DFT results

According to HSE06, substitutional niobium on the germanium site (NbGe) in rutile GeO$_2$ in P4$_2$/mnm (1 out of 16) (remark: doubtful: it includes the strain energy of another functional's geometry) has a substitutional energy of -2.09 eV.
According to PET-OMAD-S (machine-learned potential), substitutional palladium on the platinum site (PdPt) (site 1 of 3) in Ba$_2$Pt$_4$Ga$_3$Sb in C222 (1 out of 12) has a substitutional energy of 0.06 eV.
At the PET-OMat-S (machine-learned potential) level, substitutional aluminum on the lead site (AlPb) in PbHfO$_3$ in R3c (1 out of 6) shows a substitutional energy of -0.68 eV.
At the GGA-PBEsol level, B substituting for N (next to 6 Nb) in ZrNb3N4 in P-6m2 (1 in 16) shows a substitutional energy of 1.90 eV.
According to HSE06, substitutional manganese on the platinum site (MnPt) in B20 PtAl in P2$_1$3 (1 out of 16) (remark: doubtful: it includes the strain energy of another functional's geometry) has a substitutional energy of 2.08 eV.
At the rSCAN level, substitutional antimony on the sulfur site (SbS) (site 1 of 3) in orpiment (As$_2$S$_3$) (1 out of 24) (remark: doubtful: it includes the strain energy of another functional's geometry) shows a substitutional energy of 1.28 eV.
At the GGA-PBEsol level, substitutional aluminum on the tin site (AlSn) in Sc$_4$Au$_3$Sn in R$\bar{3}$m (1 out of 4) shows a substitutional energy of 0.26 eV.
According to r²SCAN, W substituting for Cd in stannite Cu2CdSiTe4 in I-42m (1 in 4) has a substitutional energy of 4.05 eV.
At the PBEsol+D3(BJ) level, substitutional silicon on the phosphorus site (SiP) in KPO$_2$F$_2$ in Pnma (1 out of 4) (remark: doubtful: it includes the strain energy of another functional's geometry) shows a substitutional energy of 0.90 eV.
At the HSE06 level, substitutional ytterbium on the calcium site (YbCa) (site 1 of 2) in Ca$_2$InGaN$_2$ in P4mm (1 out of 8) (remark: doubtful: a missing or small moment may come from starting with too little spin, or none) shows a substitutional energy of -0.10 eV.
According to HSE06, As substituting for N (site 6 of 7) in In4Ga3N7 in Cm (1 in 21) has a substitutional energy of 1.75 eV.
At the MACE-MPA-0 (machine-learned potential) level, Sn substituting for Ge (site 1 of 2) in SrMgRh2Ge2 in P4mm (1 in 8) shows a substitutional energy of 0.45 eV.
According to GGA-PBEsol, substitutional scandium on the titanium site (ScTi) in α2-Ti$_3$Al (1 out of 18) has a substitutional energy of 0.45 eV.
At the GGA-PBEsol level, substitutional magnesium on the sodium site (MgNa) in NaLaOsH$_6$ in F$\bar{4}$3m (1 out of 8) shows a substitutional energy of 0.94 eV.
At the PET-MAD-S 1.6 (machine-learned potential) level, substitutional antimony on the silicon site (SbSi) in Ir$_2$Si in Pnma (1 out of 8) shows a substitutional energy of 2.60 eV.
According to HSE06, substitutional silicon on the phosphorus site (SiP) (next to 1 Al and 3 Ga) in Ga$_2$AlBP$_4$ in P3m1 (1 out of 16) has a substitutional energy of 2.23 eV.
According to GAM, substitutional carbon on the nitrogen site (CN) (site 1 of 2) in ScZr$_5$N$_6$ in C2/m (1 out of 18) has a substitutional energy of 1.35 eV.
At the r²SCAN level, Au substituting for Ta in beta-TaNO in P21/c (1 in 8) shows a substitutional energy of 10.93 eV.
At the LDA level, substitutional copper on the magnesium site (CuMg) in Mg$_2$Sc$_3$Hf in P4/mmm (1 out of 8) (remark: doubtful: it includes the strain energy of another functional's geometry) shows a substitutional energy of 0.25 eV.
According to vdW-DF2, substitutional gallium on the nickel site (GaNi) (next to 4 Fe and 8 Ni) in Fe$_4$Pt$_4$Ni$_5$ in P$\bar{1}$ (1 out of 10) (remark: doubtful: it includes the strain energy of another functional's geometry) has a substitutional energy of 0.01 eV.
At the r²SCAN level, Mn substituting for Sc in ScPtNiSn in F-43m (1 in 8) (remark: doubtful: it includes the strain energy of another functional's geometry) shows a substitutional energy of 1.62 eV.
According to mBEEF, substitutional selenium on the silicon site (SeSi) in Zn$_2$SiO$_4$ in I$\bar{4}$2d (1 out of 6) (remark: doubtful: it includes the strain energy of another functional's geometry) has a substitutional energy of 8.87 eV.
According to GGA-PBEsol, substitutional lanthanum on the yttrium site (LaY) in Y$_3$BiO$_6$ in R$\bar{3}$ (1 out of 12) (remark: doubtful: the cell isn't fully relaxed) has a substitutional energy of 0.43 eV.
According to HSE06, Au substituting for Zn in AgZn2InTe4 in I-42m (1 in 8) (remark: doubtful: it includes the strain energy of another functional's geometry) has a substitutional energy of 1.68 eV.